DFT results

Q: What does DFT-PBEsol give for TaAuAl (P4/nmm)?
A: The compression modulus is 155 GPa.